Computed values

formula; symmetry; functional; calculated band gap [eV]
TiTaAgC; R3m; HSE06; 0.00